Computed values

reaction Ru(EtCp)(dmpd)* + H* → Ru(EtCp)* + Hdmpd* on Ru(10-11), Hdmpd: 2,4-dimethyl-1,3-pentadiene, dmpd: 2,4-dimethylpentadienyl
functional: r2SCAN+rVV10//rev-vdW-DF2
remark: this method puts whole depositions too far uphill
reaction energy (each species adsorbed separately): -2.90 eV

surface reaction NBN_ads → BN_ads + N_ads on single-crystal Ir(211)
functional: rev-vdW-DF2
remark: not checked against measurements
reaction energy (each species adsorbed separately): -1.02 eV

θ-TaN(0001), with a full layer of NH in the places of the next N, reaction N-H* + HfCl4 → N-HfCl3* + HCl, 0.89 nm² cell
functional: optB88-vdW//r2SCAN+rVV10
remark: not checked against measurements; its electronic state is in doubt
reaction energy (from the separated reactants to the adsorbed products): -1.35 eV
reaction energy (from the separated reactants to the separated products): -0.89 eV
desorption energy of the gaseous product: 0.46 eV

breakup of surface-bound SiFI₃ into surface-bound SiI₃ and F fragments on (021)-oriented, Si-terminated C49 TiSi₂ (crystal axes chosen so that a < c < b)
functional: r2SCAN+rVV10//rev-vdW-DF2
remark: not checked against measurements; the surface itself rearranges; an adsorbate has partly split
reaction energy (each species adsorbed separately): -0.87 eV

P2* → 2 P* on Mo(110)
functional: r2SCAN+rVV10//rev-vdW-DF2
remark: not checked against measurements
reaction energy (each species adsorbed separately): -1.59 eV

reaction Rh(acac)(cod)* + O* → Rh(cod)* + CH3C(O)2CHC(CH3)O* on Rh(111), acac: acetylacetonate, cod: 1,5-cyclooctadiene
functional: optB88-vdW//rev-vdW-DF2
remark: this method puts whole depositions too far uphill
reaction energy (each species adsorbed separately): 0.91 eV

WOI₃_ads → WI₃_ads + O_ads on silicon-terminated tetragonal WSi₂(112)
functional: r2SCAN+rVV10//rev-vdW-DF2
remark: this method puts whole depositions too far uphill; the surface itself rearranges
reaction energy (each species adsorbed separately): -1.05 eV

methylated amorphous SiO₂ as a model for SiOCH, with 2.8 Si–CH₃ nm⁻² and 1.4 OH nm⁻², reaction [C4H7O2]* + Ru(tmm)(CO)3 → [C4H7O2]Ru(tmm)(CO)2* + CO (Ru(tmm)(CO)3 = tricarbonyl(trimethylenemethane)ruthenium) at a full inhibitor layer of butanoic acid (bound by nPrCOOH + OH* → C4H7O2* + H2O; 0.7 per nm²), 1.45 nm² cell
functional: optB88-vdW//r2SCAN+rVV10
remark: not checked against measurements; one patch of a glass that a learned potential made; the slab may have a lower form
reaction energy (from the separated reactants to the adsorbed products): 0.67 eV
reaction energy (from the separated reactants to the separated products): 0.92 eV